Calculated properties

[HSE06] orthorhombic GeSe, Cd substituting for Ge (remark: a charge may not be stable): ZPL for capture of a valence-band hole (initial charge state -1) = 1.16 eV
[r²SCAN] interstitial F at the coincidence interface of C54 TiSi2(001) with Si-terminated 3C-SiC(111), one solute atom per 0.59 nm², matched at 3:7 surface cells, rotated by 10.7°, SiC strained by 1.6% and 1%, with a the shortest axis and c the longest (remark: this method missed its lab check; an idealized interface, with no sites tried inside the SiC; may depend strongly on the coverage): Rice-Wang strengthening energy per solute atom (positive = strengthening, negative = embrittling), solute remaining on the TiSi2 surface = -2.56 eV, areal change in work of separation caused by the solute (negative if embrittling), solute on the TiSi2 fracture surface = -0.70 J m⁻²
[PBEsol] isolated Co adatom on Cu(111) with 25% Pb in the top layer (remark: the same calculation in r2SCAN+rVV10 missed its lab check on metal adatoms; the added element's arrangement is assumed): adsorption energy relative to the free atom (negative = bound) = -3.701 eV
[r2SCAN+rVV10] HfF4(-111), reaction Hf* + 4 F* + 2 C2H6(g) → Hf vacancy + HfF2(C2H5)2(g) + 2 HF(g) at a top Hf atom (originally bonded to 6 F), 1.78 nm² cell (remark: this method missed its lab check on which materials etch): energy change of the overall reaction per etched atom = 7.81 eV
[PBEsol on r2SCAN geometries] RhSi [Pnma], Zn substituting for Si, rich limits set by the pure elements or spontaneous vacancies, ignoring other compounds (remark: not checked against measurements): dissolution energy of Zn from bulk Zn (Rh-rich) = -0.23 eV, dissolution energy of Zn from bulk Zn (Si-rich) = 1.54 eV
[r²SCAN] SrF2 [Fm-3m], fluorite-type structure, in shear on (001) along [100], other stresses relaxed: E_strain at shear strain γ = 1.4% = 0.3 meV atom⁻¹, E_strain at shear strain γ = 3.5% = 2.0 meV atom⁻¹, E_strain at shear strain γ = 7% = 8.1 meV atom⁻¹, E_strain at shear strain γ = 10.5% = 18.3 meV atom⁻¹, E_strain at shear strain γ = 14% = 32.7 meV atom⁻¹, E_strain at shear strain γ = 17.5% = 51.2 meV atom⁻¹
[PBEsol] zinc blende AlN co-doped with 8.33% In and 8.33% Gd on the cation sites, stress-free, one quasi-random Al40In4Gd4N48 cell (remark: not checked against measurements): total energy relative to the wurtzite structure = 45.4 meV per formula unit
[TASK] interstitial O near the interface of amorphous HfO2 on amorphous InGaZn4O7, 4.0 Å into the amorphous InGaZn4O7 from interface 2, bonded to 1 O at charge +2, bonded to 4 Zn at charge -2 (remark: one site in one model; shallow levels aren't counted): stable charge state q at E_F = E_V (amorphous InGaZn4O7) = 2 e, stable charge state with the Fermi level at the conduction band minimum of a-InGaZn4O7 = -2 e
[RPBE-D3//r2SCAN+rVV10] MoCl5 on the unpassivated (111) face of bixbyite-phase In2O3, coverage 0.56 per nm², reacted: split into MoOCl3 (with O from the surface, on In and O) and 2 × Cl (on In), 2 Mo-Cl bonds opened (remark: not checked against measurements; other products may be lower): energy of reactive adsorption from the gas phase, negative for exothermic adsorption = -5.23 eV
[HSE06-D3(BJ)//r2SCAN+rVV10] chlorine-passivated Si(100)-2×1 surface with one chlorine atom on each dimer atom, etch step (*Si)2(*SiCl)SiCl + HCl(g) → (*Si)2SiCl2 + *SiHCl (HCl breaking the Si-Si dimer bond; doped with As; As in place of a subsurface Si, two bonds from the site), 1.18 nm² cell (remark: r2SCAN+rVV10 missed its lab check on barriers; a lower path may exist; a state is metallic, and so sensitive to the k-mesh; for very heavy doping, and the dopant's effect is uncertain by about 0.1 eV; its electronic state is in doubt): energy barrier from the adsorbed reactants to the transition state = 1.94 eV, saddle-point energy relative to the separated-reactant asymptote = 1.77 eV, reverse barrier height = 1.81 eV, overall activation energy (maximum energy increase from any state to any subsequent state) = 1.94 eV
[HSE06] Co atom at an interstitial site inside a suspended 1T-HfS2 monolayer (remark: the same atoms are lower as another defect; not checked against measurements): binding energy of the free neutral atom to the sheet (positive if bound) = 2.20 eV
[r2SCAN on PBEsol geometries] Cu2Al3 [P-3m1], randomly placed Cu atoms on Al sites, 6.0 per 100 lattice sites, or 10% of the Al sites: g(E_F), electronic density of states per atom at the Fermi level = 0.23 states/(eV atom)
[B2GP-PLYP-D3(BJ)//ωB97X-D3(BJ)] neutral Cl-loss channel leading to rearranged YCl(NiPr2)⁻ in gas-phase DEA to YCl2(NiPr2) (remark: not checked against measurements): thermodynamic threshold energy at 0 K = 4.56 eV
[r2SCAN with HSE06 band edges] BN [F-43m], Br substituting for N (remark: the host's gap may be too narrow): (0/+1) level relative to the valence band maximum = 5.13 eV, (0/+1) level's depth below the conduction band minimum = 0.66 eV
[rev-vdW-DF2] clean rhodium (111) surface, ordered monolayer of the carboxylic acid C12H24O3 (R-COOH → RCOO* + ½ H2, R = 11-hydroxyundecyl) (remark: not checked against measurements; a small difference, which magnifies errors): reaction energy ΔE_r per molecule inserted into the monolayer (from 4.02 to 4.60 molecules/nm², negative if downhill) = -1.6 eV, reaction energy ΔE_r per molecule inserted into the monolayer (from 4.60 to 5.36 molecules/nm², negative if downhill) = -1.4 eV
[HSE06] C-type Y2O3, Al substituting for Y, charge -1, spin 1/2, on the Y site with 6 O at a mean 2.28 Å, about C1 symmetry, nucleus: O with 1 Al at 1.85 Å and 3 Y at 2.42 to 2.47 Å, 2.47 Å from the atom with the most spin: atomic p spin population ρ_p (PAW sphere) = 0.008 electrons